1. clean iridium (111) surface, reaction Ru(EtCp)2 → C14H17Ru* + H* (by C-H scission; Ru(EtCp)2 = bis(ethylcyclopentadienyl)ruthenium) at a full inhibitor layer of (dimethylamino)trimethylsilane (bound by SiMe3(NMe2) → SiC5H14N* + ½ H2; 1.9 per nm²), 1.59 nm² cell: rev-vdW-DF2//r2SCAN+rVV10 (remark: not checked against measurements) transition-state level, with the zero of energy at the separated reactants 0.84 eV, activation energy from the adsorbed state 1.59 eV, shift of the transition-state energy by the inhibitor, inhibited less uninhibited surface, each at its best site 2.38 eV, ΔEr for forming the adsorbed products from the non-interacting reactants 0.13 eV
2. a-HfO₂ with a surface OH coverage of 6.7 per nm², reaction Hf(NMe2)4 → HfC8H24N4(H)* (in which the surface's O-H bond parts, with what it took from the surface in brackets; Hf(NMe2)4 = tetrakis(dimethylamido)hafnium) at a full inhibitor layer of butyltrihydroxysilane (bound by Si(nBu)(OH)3 + OH* → SiC4H11O3* + H2O; 4.2 per nm²), 1.19 nm² cell: HSE06-D3(BJ)//r2SCAN+rVV10 (remark: not checked against measurements; from a constrained structure, not a true saddle; one patch of a glass that a learned potential made; the reference layer relaxed to a lower form; the top may be a constrained point on the way into the layer) transition-state level, with the zero of energy at the separated reactants 0.35 eV
3. clean ruthenium (0001) surface, reaction Ru(EtCp)2 → C14H17Ru* + H* (by C-H scission; Ru(EtCp)2 = bis(ethylcyclopentadienyl)ruthenium) at a full inhibitor layer of CF3C2H4SH (bound by CF3C2H4SH → C3H4SF3* + ½ H2; 5.7 per nm²), less one molecule per cell,, 1.57 nm² cell: optB88-vdW//r2SCAN+rVV10 (remark: not checked against measurements; the reference layer relaxed to a lower form) transition-state level, with the zero of energy at the separated reactants 0.98 eV, activation energy from the adsorbed state 1.94 eV, shift of the transition-state energy by the inhibitor, inhibited less uninhibited surface, each at its best site 2.66 eV, ΔEr for forming the adsorbed products from the non-interacting reactants 0.55 eV
4. bare (100) face of TiN, reaction [C6H12S]H* + RuO4 → [C6H12S]ORuO2(OH)* at a full inhibitor layer of hexanethiol (bound by HexSH → C6H13S* + ½ H2; 5.6 per nm²), 1.78 nm² cell: r2SCAN+rVV10 (remark: not checked against measurements) ΔEr for forming the adsorbed products from the non-interacting reactants -1.38 eV
5. clean copper (111) surface, HfCl4 adsorbed on a full inhibitor layer of pinacolborane (bound by HBpin → BC6H12O2* + ½ H2; 2.7 per nm²), 1.48 nm² cell: rev-vdW-DF2//r2SCAN+rVV10 (remark: not checked against measurements) adsorption energy of the intact molecule, negative when bound -0.30 eV
6. amorphous Si₃N₄, surface groups: 4.3 NH₂/nm² + 4.3 NH/nm², reaction [C2H4S2]H* + Ru(EtCp)2 → [C2H4S2]Ru(EtCp)* + EtCpH (Ru(EtCp)2 = bis(ethylcyclopentadienyl)ruthenium) at a full inhibitor layer of 1,2-ethanedithiol (bound by ethanedithiol + NH2* → C2H5S2* + NH3; 3.4 per nm²), less one molecule per cell,, 1.16 nm² cell: r2SCAN+rVV10 (remark: one patch of a glass that a learned potential made; the reference layer relaxed to a lower form; the slab has a lower form) reacting H-C distance at the transition state 1.47 Å, reacting Ru-S distance at the transition state 2.35 Å, reacting S-H distance at the transition state 1.60 Å, rTS(Ru–C), shortest of 5 reacting contacts 2.15 Å, d(Ru–C)_TS, longest of 5 reacting pairs 3.14 Å
7. clean tungsten (110) surface, reaction [C6H5O3P]H* + MoCl5 → [C6H5O3P]MoCl4* + HCl at a full inhibitor layer of phenylphosphonic acid (bound by PhPO3H2 → PC6H6O3* + ½ H2; 2.0 per nm²), 1.48 nm² cell, gas at 10 Pa: transition-state theory on rev-vdW-DF2//r2SCAN+rVV10 (remark: not checked against measurements; the adsorbed precursor is ionized, so this holds only at about one per cell; with estimated vibrations) log10 of the site-normalized net reaction rate in s⁻¹ at 250 °C, with competing channels neglected 4.1, log10 of the site-normalized net reaction rate in s⁻¹ at 400 °C, with competing channels neglected 4.1, log10 of the site-normalized net reaction rate in s⁻¹ at 550 °C, with competing channels neglected 4.0
8. Mo(110) surface covered by half a monolayer of oxygen on triply coordinated sites in a (2×1) pattern, reaction MoCl5 → MoCl4* + Cl* at a full inhibitor layer of (dimethylamino)trimethylsilane (bound by SiMe3(NMe2) → SiC3H9* + C2H6N*; 1.1 per nm²), 1.82 nm² cell, gas at 10 Pa: transition-state theory on optB88-vdW//r2SCAN+rVV10 (remark: not checked against measurements; an upper limit; the inhibitors move aside, over an unknown barrier; with estimated vibrations) log10 of the reaction probability at 400 °C 0.0
9. hydroxylated m-ZrO₂(-111), bridging OH coverage 4.5 nm⁻², reaction O-H* + Zr(NMe2)4 → O-Zr(NMe2)3* + HNMe2 (Zr(NMe2)4 = tetrakis(dimethylamido)zirconium) at a full inhibitor layer of butanethiol (bound by BuSH + OH* → C4H9S* + H2O; 3.0 per nm²), less one molecule per cell,, 1.33 nm² cell, gas at 10 Pa: transition-state theory on ωB97M-V//r2SCAN+rVV10 (remark: not checked against measurements; an unconfirmed saddle; other bonds change too; with estimated vibrations) log10 of the site-normalized net reaction rate in s⁻¹ at 150 °C, with competing channels neglected 4.2, log10 of the site-normalized net reaction rate in s⁻¹ at 250 °C, with competing channels neglected 3.9, log10 of the site-normalized net reaction rate in s⁻¹ at 350 °C, with competing channels neglected 2.3
10. wurtzite CoO(0001) with 5.7 bridging OH per nm² (a model of cobalt's native oxide), H2O adsorbed on a full inhibitor layer of (dimethylamino)trimethylsilane (bound by SiMe3(NMe2) + H* → SiC3H9* + C2H7N; 2.8 per nm²), 1.40 nm² cell, gas at 10 Pa: transition-state theory on HSE06-D3(BJ)//r2SCAN+rVV10 (remark: r2SCAN+rVV10 missed its lab check on layers' densities and losses; includes a rearrangement of the surface) log10 θeq of the intact molecule at 250 °C, neglecting reactions -8.1
11. a-Al₂O₃ with a surface OH coverage of 7.2 per nm², reaction O-[C3H9Si]* + AlMe2(OiPr) → O-AlMe(OiPr)* + [C3H9Si]Me (AlMe2(OiPr) = isopropoxodimethylaluminium) at a full inhibitor layer of (dimethylamino)trimethylsilane (bound by SiMe3(NMe2) + H* → SiC3H9* + C2H7N; 2.7 per nm²), 1.11 nm² cell, gas at 10 Pa: transition-state theory on rev-vdW-DF2//r2SCAN+rVV10 (remark: not checked against measurements; one patch of a glass that a learned potential made; the slab has a lower form; with estimated vibrations) log10 of the site-normalized net reaction rate in s⁻¹ at 150 °C, with competing channels neglected -10.2, log10 of the site-normalized net reaction rate in s⁻¹ at 250 °C, with competing channels neglected -9.2, log10 of the site-normalized net reaction rate in s⁻¹ at 350 °C, with competing channels neglected -8.4
12. hydrogen-terminated 4H-SiC(0001) surface with one H bonded to each topmost Si, (cyclopentadienyl)tris(dimethylamido)hafnium adsorbed, 0.98 nm² cell, gas at 10 Pa: transition-state theory on optB88-vdW//r2SCAN+rVV10 (remark: not checked against measurements; on the hexagonally stacked one of this polytype's two terraces) log10 θeq of the intact molecule at 250 °C, neglecting reactions -7.6
13. hydroxylated wz-ZnO(0001) slab with a bridging OH surface density of 5.6 nm⁻², reaction [C6H6N]* + MoCl5 → Cl* + [C6H6N]MoCl4 at a full inhibitor layer of aniline (bound by aniline + OH* → C6H6N* + H2O; 4.9 per nm²), less one molecule per cell,, 1.44 nm² cell: r2SCAN+rVV10 (remark: not checked against measurements; other bonds change too; the polar slab has an unscreened field; the reference layer relaxed to a lower form) ΔE_rxn (separated reactants → separated products) -0.34 eV
14. a-SiO₂ with a surface OH coverage of 4.1 per nm², reaction C8H11O2Si* + H2O → C8H12O3Si + H* at a full inhibitor layer of trimethoxy(phenyl)silane (bound by SiPh(OMe)3 + H* → SiC8H11O2* + CH4O; 2.1 per nm²), 1.45 nm² cell: r2SCAN+rVV10 (remark: one patch of a glass that a learned potential made; the slab has a lower form) transition-state Bader charge of the reacting Si atom 3.22 e, transition-state Bader charge of the reacting H atom 0.66 e
15. amorphous MoO3 with 4.1 OH per nm² (a model of molybdenum's native oxide), carrying the product of Mo(MeCp)(CO)2(NO) → Mo(MeCp)(CO)(NO)* + CO, reaction Mo(MeCp)(CO)(NO)* + H2 → MoH(MeCp)(CO)(NO)* + H* (with that H on an atom that held the fragment, with further changes of bonds), 1.46 nm² cell: r2SCAN+rVV10 (remark: one patch of a glass that a learned potential made; the precursor's own reaction is doubtful) transition-state Bader charge of the reacting O atom -0.97 e, transition-state Bader charge of the reacting Mo atom 1.76 e